Computed values

crystal	symmetry	theory	result
Bi3Lu3Ca2	P6_3/mcm, #193	r²SCAN	density 8.98 g/cm³; energy above competing phases 103 meV/atom; cohesive energy 3.72 eV/atom; states at Fermi level 0.58 per eV per atom
V5Sn2Si	I4/mcm	r²SCAN	magnetic moment 0.0 μB/atom
ScTlF4	P4/mbm, #127	HSE	calculated band gap 5.6 eV
K2P3	Fddd	LAK	magnetic moment 0.0 μB/atom
Fe2Co4BeB2	I4/mcm	r²SCAN	largest atomic moment 2.53 μB; magnetisation 1.55 T; size of the spin polarisation at Fermi level 63 %; lead of parallel spins over the best other order 59 meV per magnetic atom
BeNi2V	P4/mmm, #123	r²SCAN	volume 10 Å³/atom
Co3MgYSi	R3, #146	r²SCAN	density 5.97 g/cm³; cohesive energy 4.36 eV/atom; states at Fermi level 0.566 per eV per atom
NaPS3	P2_1, #4	HSE	magnetic moment 0.0 μB/atom